First-principles data

2H-stacked MoSe2 (P63/mmc) in which arsenic substitutes for 2.08% of the selenium atoms (impurity density 6.7×10²⁰ cm⁻³), non-SOC calculation, bulk layered phase, ordered array of charge-neutral dopants, undoped lattice constants from r2SCAN+rVV10 by r2SCAN on r2SCAN+rVV10 geometries (remark: not checked against measurements; the sampled k-points may miss some valleys) -> Fermi level position below the valence band maximum of the undoped host at the same hole concentration with a jellium background 0.285 eV
Ga-doped Ge (Fd-3m, 2.0×10²⁰ cm⁻³, 0.463 at.% substitutional Ga), periodic dopants in the neutral charge state, undoped r2SCAN lattice vectors, spin-orbit effects omitted, bottom of the conduction band taken at L by TASK on r2SCAN geometries (remark: not checked against measurements) -> penetration of the Fermi level into the valence band 0.167 eV, distance of the Fermi level below the bottom of the conduction band 0.941 eV
GaN (space group P6_3mc) doped with 6.1×10²⁰ cm⁻³ of Be replacing 1.39% of the Ga atoms, periodically repeated neutral dopants, lattice constants fixed at the undoped r2SCAN values, no SOC by LAK on r2SCAN geometries (remark: not checked against measurements) -> Fermi level depth below the valence band maximum (undoped host, rigid-band approximation, same hole concentration) 0.103 eV, rigid-band density of states at the Fermi level of the undoped host at the same hole concentration 9.6e+21 per eV per cm³
GaN (space group P6_3mc) doped with 6.1×10²⁰ cm⁻³ of Zn replacing 1.39% of the Ga atoms, periodically repeated neutral dopants, lattice constants fixed at the undoped r2SCAN values, no SOC by TASK on r2SCAN geometries (remark: not checked against measurements) -> penetration of the Fermi level into the valence band 0.075 eV, distance of the Fermi level below the bottom of the conduction band 2.988 eV
B-doped Si (Fd-3m, 9.2×10²⁰ cm⁻³, 1.85 at.% substitutional B), periodically repeated neutral dopants, lattice constants fixed at the undoped r2SCAN values, no SOC by LAK on r2SCAN geometries (remark: not checked against measurements) -> Fermi level position below the valence band maximum of the undoped host at the same hole concentration with a jellium background 0.283 eV
In-doped SiGe (F-43m, 2.2×10²⁰ cm⁻³, 0.926% of Ge sites substituted), neutral dopants arranged periodically in an ordered alloy, fixed undoped r2SCAN cell, without spin-orbit interaction by TASK on r2SCAN geometries (remark: not checked against measurements) -> Fermi level depth below the valence band maximum (undoped host, rigid-band approximation, same hole concentration) 0.153 eV, rigid-band density of states at the Fermi level of the undoped host at the same hole concentration 2.2e+21 per eV per cm³
Al-doped Si (Fd-3m, 3.9×10²⁰ cm⁻³, 0.781 at.% substitutional Al), periodically repeated neutral dopants, lattice constants fixed at the undoped r2SCAN values, no SOC by HSE06 on r2SCAN geometries (remark: not checked against measurements) -> Fermi level depth below the valence band maximum (undoped host, rigid-band approximation, same hole concentration) 0.162 eV, rigid-band density of states at the Fermi level of the undoped host at the same hole concentration 3.7e+21 per eV per cm³
F-43m SiGe with [Ga_Ge] = 1.5×10²¹ cm⁻³ (6.25% of Ge sites), neutral dopants arranged periodically in an ordered alloy, fixed undoped r2SCAN cell, without spin-orbit interaction by LAK on r2SCAN geometries (remark: not checked against measurements) -> Fermi level depth below the valence band maximum (undoped host, rigid-band approximation, same hole concentration) 0.442 eV, rigid-band density of states at the Fermi level of the undoped host at the same hole concentration 5.6e+21 per eV per cm³
P-4m2 phase of Si3Ge with indium substituted for 2.08% of its silicon atoms (7.5×10²⁰ dopants per cm³), ordered alloy, periodic array of neutral dopants, site beside 2 Si and 2 Ge, at the undoped r2SCAN lattice, site symmetry mm2, no spin-orbit coupling by LAK on r2SCAN geometries (remark: not checked against measurements; another form is close in energy, and other methods may prefer it) -> Fermi level position below the valence band maximum of the undoped host at the same hole concentration with a jellium background 0.278 eV
2H polytype of MoS2 (P63/mmc) with niobium replacing 12.5% of the molybdenum (2.3×10²¹ dopant atoms per cm³), non-SOC calculation, bulk layered phase, ordered array of charge-neutral dopants, undoped lattice constants from r2SCAN+rVV10 by LAK on r2SCAN+rVV10 geometries (remark: not checked against measurements) -> Fermi level depth below the valence band maximum (undoped host, rigid-band approximation, same hole concentration) 0.719 eV, rigid-band density of states at the Fermi level of the undoped host at the same hole concentration 8e+21 per eV per cm³
Si (Fd-3m) with Tl on 1.56% of the Si sites (7.7×10²⁰ cm⁻³), periodic array of neutral dopants, at the undoped r2SCAN lattice, no spin-orbit coupling by HSE06 on r2SCAN geometries (remark: not checked against measurements) -> Fermi level position below the valence band maximum of the undoped host at the same hole concentration with a jellium background 0.259 eV
2H-stacked WS2 (P63/mmc) in which phosphorus substitutes for 1.56% of the sulfur atoms (impurity density 5.7×10²⁰ cm⁻³), non-SOC calculation, bulk layered phase, ordered array of charge-neutral dopants, undoped lattice constants from r2SCAN+rVV10 by r2SCAN on r2SCAN+rVV10 geometries (remark: not checked against measurements) -> Fermi level depth below the valence band maximum (undoped host, rigid-band approximation, same hole concentration) 0.357 eV, rigid-band density of states at the Fermi level of the undoped host at the same hole concentration 2.6e+21 per eV per cm³
F-43m InAs with [C_As] = 1.1×10²¹ cm⁻³ (6.25% of As sites), periodically repeated neutral impurity, at the pure host's r2SCAN+rVV10 lattice constants, SOC not included by LAK on r2SCAN geometries (remark: not checked against measurements) -> penetration of the Fermi level into the valence band 0.256 eV, distance of the Fermi level below the bottom of the conduction band 0.661 eV
Si3Ge (P-4m2) with B on 2.08% of the Si sites (7.5×10²⁰ cm⁻³), ordered alloy, periodic array of neutral dopants, site beside 4 Si, at the undoped r2SCAN lattice, site symmetry -42m, no spin-orbit coupling by TASK on r2SCAN geometries (remark: not checked against measurements; another form is close in energy, and other methods may prefer it) -> Fermi level position below the valence band maximum of the undoped host at the same hole concentration with a jellium background 0.317 eV
F-43m InAs with [Mg_In] = 1.1×10²¹ cm⁻³ (6.25% of In sites), periodically repeated neutral impurity, at the pure host's r2SCAN+rVV10 lattice constants, SOC not included by LAK on r2SCAN geometries (remark: not checked against measurements) -> Fermi level position below the valence band maximum of the undoped host at the same hole concentration with a jellium background 0.271 eV
4H-SiC (P63mc) with a substitutional B concentration of 3.0×10²¹/cm³ (6.25% of Si lattice sites), periodic supercell, dopant charge state q = 0, h site next to 4 C, undoped r2SCAN cell parameters, site point group 3m, SOC not included by r2SCAN (remark: not checked against measurements; another form is close in energy, and other methods may prefer it) -> Fermi level depth below the valence band maximum (undoped host, rigid-band approximation, same hole concentration) 0.334 eV, rigid-band density of states at the Fermi level of the undoped host at the same hole concentration 1.4e+22 per eV per cm³